* C22H10Cl4N2 (No. 2), at 6 GPa: DFT-LDA calculated band-gap energy 1.26 eV
* NiV2HfSi2 (No. 166), lattice fixed to that of TiV2NiSi2: GGA-PBEsol calculated band-gap energy 0.00 eV
* Rb2Te5 (No. 12): HSE calculated band-gap energy 1.02 eV
* PtTa2S4Se2 (C2/m), at 3 GPa: DFT-LDA calculated band-gap energy 0.00 eV
* cubic perovskite BaSiO3 (Pm-3m): DFT-LDA calculated band-gap energy 1.45 eV
* InAlMgS2Te2 (No. 5), lattice fixed to that of CdAlInS2Te2: HSE06@PBE calculated band-gap energy 2.14 eV
* Cu3AgTiTe4 (I222), -1.6% biaxial strain in the (001) plane: ωB97X calculated band-gap energy 5.33 eV
* CuNa2SbS4 (No. 121): r²SCAN calculated band-gap energy 0.95 eV
* In2CdCs4Cl12 (No. 166), lattice fixed to that of Cs4CdBi2Cl12: rSCAN calculated band-gap energy 2.29 eV
* SnPt6Ta (No. 123), (001) biaxial strain, ε = -3%: DFT-LDA calculated band-gap energy 0.00 eV
* AlCo2Ge (No. 225): r²SCAN calculated band-gap energy 0.00 eV
* C10H7N3 (P-1): HSE06+D3(BJ) calculated band-gap energy 3.11 eV